TM gives Ce2Si7 (Cmmm) a calculated band-gap energy of 0.00 eV.
r2SCAN+D3(BJ)+SOC predicts that the neutral Au_{Sn} defect in Zr6AuSn2 (P31m) (27-atom cell, from the pure elements) (remark: doubtful: it includes the strain energy of another functional's geometry) has a formation energy E_f of 1.04 eV.
TM gives the BaGaSbF (100) surface (P4/nmm) (7.2 Å film) (remark: doubtful) a DOS near EF (about ±0.2 eV) of 0.251 states/eV per atom.
DFT-r2SCAN predicts that the HfTa4Nb5 (101) surface (P4/mmm) (12.9 Å film) has a WF of 3.71 eV.
DFT (LDA) predicts that Nb2Mo2Co3 (P3m1) (remark: doubtful: it includes the strain energy of another functional's geometry) has a mixing energy relative to Mo4Co3 and Nb4Co3 in the P6/mmm structure of -18.94 meV atom⁻¹.
Experimentally, Au2Al (phase not stated) has a band gap of 0 eV (metallic, no gap). HSE12s gives Au2Al (Fmmm) a calculated band-gap energy of 0.00 eV.
rev-vdW-DF2 gives Cs2GeSe4 (P-1) a calculated maximum gap around the Fermi energy of 1.381 eV and a calculated E_LUMO − E_HOMO of 1.381 eV.
DFT-PBEsol gives Ni substituting for Co in La6IrCo (R-3) (1 in 4) a DOS near EF (about ±0.4 eV) of 1.187 states/eV per atom.